At the a mean-field microkinetic model on optB88-vdW//rev-vdW-DF2 (worse than guessing on published processes) level, thermally driven atomic layer deposition of CoSi2 on the Si termination of CoSi2(111) by alternating exposure to Co(iPr-DAB)2 and then SiH4 (doses: 10 Pa for 2 s then 100 Pa for 10 s, with 5 s purges, iPr-dad: 1,4-diisopropyl-1,4-diazabutadiene) (remark: this model missed its lab check; growth from the precursor alone may be false; the model has no sink for the precursor's carbon, so any that stays limits growth; no growth of CoSi2, with solid Si3N4 favoured; that may be false, as this functional puts deposition too far uphill; not yet steady) shows a net Co growth per cycle at 400 °C of 0.0063 atoms/nm² and a net Si growth per cycle at 400 °C of 0.013 atoms/nm². At the ωB97M-V/C-PCM//B3LYP-D4 with no outer waters level, the aqueous-phase ligand exchange [Ni(H2O)6]²⁺ + H2NSO3⁻ → [Ni(H2NSO3)(H2O)5]⁺ + H2O (ligand, in any protonation state: sulfamate) (remark: the same calculation in ωB97M-V/SMD missed its lab check; a structure keeps a stray imaginary mode) shows a common logarithm of the equilibrium binding constant at 25 °C of 6.7. According to DD-RSH-CAM, Sc on Al's site in wurtzite AlN [P63mc] (remark: less sure for a partly filled d or f shell) has a donor level (+1/0) above Ev of 0.35 eV and a donor level (+1/0) below Ec of 6.05 eV. According to r2SCAN, a Zn atom (bonded to 4 O; 3.24 Å from the defect) at an O vacancy (charge +2; the missing O was bonded to 2 In and 2 Zn; nearest metals Zn at 2.3 Å, In at 2.5 Å, In at 2.7 Å, Zn at 3.1 Å and Zn at 3.2 Å) in non-crystalline In-Zn oxide of metal composition In:Zn = 1:1 (remark: such values missed their lab check; a learned potential made the glass) has a QCC C_Q for Zn-67 of 29.9 MHz and an EFG tensor asymmetry of 0.29. According to r²SCAN + a Boltzmann size-effect model, L12 Pt3Ag ((001) top surface, current in that plane and perpendicular to [100], single crystal with fully diffuse surfaces) (remark: not checked against measurements; its bulk resistivity comes from a calculation that missed its lab check) has a resistivity of a 5 nm wide square wire at 295 K of 26.3 μΩ-cm, a resistivity of a 10 nm wide square wire at 295 K of 18.0 μΩ-cm and a resistivity of a 20 nm wide square wire at 295 K of 13.5 μΩ-cm. According to DD-PBE0 on HSE06 geometries, S_O in monoclinic hafnia (charge -1, spin 1/2, on the O site with 3 Hf at a mean 2.08 Å, about C1 symmetry, nucleus: Hf with 7 O at 2.05 to 2.24 Å, 3.49 Å from the atom with the most spin) has a net spin within the atom's Voronoi cell of 0.014 electrons. According to r²SCAN-D4/SMD//B3LYP-D4 with no outer waters, the aqueous conversion of [MoO2(C2H2O4)(C2O4)(OH)]⁻ (distorted octahedral, singlet, ligand bound by 3 carboxyl O, protonated at carboxyl O ×2) to [MoO2(C2HO4)(C2O4)]⁻ (octahedral, singlet, ligand bound by 4 carboxyl O, protonated at carboxyl O) (balanced by liquid water; ligand, in any protonation state: oxalate) (remark: not checked against measurements) has a Gibbs energy change under standard-state conditions at 25 °C of -15.3 kJ/mol. According to harmonic transition-state theory on optB88-vdW//rev-vdW-DF2, SiBrCH3(ads) → SiCH3(ads) + Br(ads) on Si-terminated Mo3Si(110) (remark: the same calculation in rev-vdW-DF2 missed its lab check on barriers) has a decadic logarithm of the forward rate coefficient in s⁻¹ at 200 °C of 11.0, a decadic logarithm of the forward rate coefficient in s⁻¹ at 300 °C of 11.3, a decadic logarithm of the forward rate coefficient in s⁻¹ at 400 °C of 11.6 and a log10 of the reverse rate constant in s⁻¹ at 300 °C, per site at unit coverages of 10.4.